When AgLiF₆ [No. 148] is calculated with DD-RSH-CAM with spin-orbit coupling, the calculated Eg^dir − Eg (DD-RSH-CAM) is 0.03 eV.
When PbMg2I6 [P-3m1] is calculated with DD-RSH-CAM with spin-orbit coupling, the calculated Eg^dir − Eg (DD-RSH-CAM) is 0.02 eV.
We ran DD-RSH-CAM with spin-orbit coupling on ZnPb₂TeO₆ [No. 225] and found that its calculated Eg^dir − Eg (DD-RSH-CAM) is 0.57 eV.
When BeZnS₂ [No. 26] is calculated with DD-RSH-CAM with spin-orbit coupling, the calculated Eg^dir − Eg (DD-RSH-CAM) is 0.10 eV.
When AlInSiSe₄ [No. 23] is calculated with DD-RSH-CAM with spin-orbit coupling, the calculated Eg^dir − Eg (DD-RSH-CAM) is 0.30 eV.
We ran DD-RSH-CAM with spin-orbit coupling on double perovskite BiNaCs₂Cl₆ and found that its calculated Eg^dir − Eg (DD-RSH-CAM) is 0.34 eV.
We ran DD-RSH-CAM with spin-orbit coupling on pyrite-type ZnS₂ and found that its calculated Eg^dir − Eg (DD-RSH-CAM) is 0.37 eV.
When Li2SiO3 [C2221] is calculated with DD-RSH-CAM, the calculated Eg^dir − Eg (DD-RSH-CAM) is 0.20 eV.
We ran DD-RSH-CAM with spin-orbit coupling on SnLi₂S₃ [No. 15] and found that its calculated Eg^dir − Eg (DD-RSH-CAM) is 0.03 eV.
When SrS2 [I4/mcm] is calculated with DD-RSH-CAM with spin-orbit coupling, the calculated Eg^dir − Eg (DD-RSH-CAM) is 0.66 eV.
We ran DD-RSH-CAM with spin-orbit coupling on Al₂MgSe₂S₂ [No. 166] and found that its calculated Eg^dir − Eg (DD-RSH-CAM) is 1.03 eV.
We ran DD-RSH-CAM with spin-orbit coupling on Rb₂P₂S₆ [No. 71] and found that its calculated Eg^dir − Eg (DD-RSH-CAM) is 0.02 eV.